Simulation summary

the RPA on the rivals' mixture (on r²SCAN's orbitals) predicts that Zr2MgN (space group R-3m, No. 166) has an energy above the mixture of competing phases (RPA) of 66 meV/atom. the RPA on the rivals' mixture (on r²SCAN's orbitals) gives GaTi4N2 (space group Cmcm, No. 63) an energy above the mixture of competing phases (RPA) of 36 meV/atom.